monoclinic W<sub>3</sub>Ge<sub>2</sub>Si<sub>4</sub> in C2/m, (100) surface plane, 5.9 Å film; DFT (PBE); electronic DOS in a window of about ±0.2 eV centered on the Fermi energy 0.430 states/eV per atom
hexagonal Na<sub>3</sub>I<sub>2</sub>Br in P-6m2, (11-20) surface plane, 6.5 Å film; hybrid DFT (HSE06); ionisation energy 6.60 eV
trigonal TiMo<sub>3</sub>CN<sub>3</sub> in P3m1; PET-OMAD-S (machine-learned potential); C44 172.4 GPa; Poisson's ratio (Voigt–Reuss–Hill average) 0.255
monoclinic Al<sub>3</sub>PAsSb in Cm, (010) surface plane, 6.1 Å film; HSE06@PBE; ionisation energy 5.66 eV
hexagonal SnSiC<sub>2</sub> in P6<sub>3</sub>mc, (11-20) surface plane, 8.4 Å film; DFT (r2SCAN); ionisation energy 4.84 eV
tetragonal PtNiCu<sub>6</sub> in P4/mmm; DFT (r2SCAN) (remark: doubtful); electronic DOS in a window of about ±0.4 eV centered on the Fermi energy 0.476 states/eV per atom
ZrTiSi2 in Pmn21, Hf substituting for Zr, under -3% of biaxial strain in the (001) plane (on the ordered crystal's own axes), 25% Hf; WC; electronic DOS in a window of about ±0.4 eV centered on the Fermi energy 0.357 states/eV per atom
orthorhombic VTaO<sub>4</sub> in Cmmm, (100) surface plane, 6.6 Å film; DFT (PBE); magnetic moment 0.31 Bohr magnetons per atom
orthorhombic KLaTi<sub>2</sub>O<sub>6</sub> in Amm2; hybrid DFT (HSE06); calculated width of the largest electronic gap close to E<sub>F</sub> 3.392 eV; calculated gap between the highest occupied and lowest unoccupied levels 3.392 eV
Pb2SSe in R-3m, (11-20) surface, 4.3 Å film; DFT (PBE); mean nearest-neighbour (NN) spacing 2.761 angstrom; slab thickness between the outermost nuclei 1.972 angstrom; closest atom–atom distance 2.728 angstrom
trigonal Ge<sub>7</sub>C in P3m1, C<sub>Ge</sub> (q = 0) (site 3 of 7), 32-atom cell; rev-vdW-DF2; electronic DOS in a window of about ±0.4 eV centered on the Fermi energy 0.151 states/eV per atom
orthorhombic Ni<sub>2</sub>GeSi in Pmn2<sub>1</sub>, (100) surface plane, 10.2 Å film; SevenNet-0 (machine-learned potential); γ<sub>surf</sub> 1.26 J m-2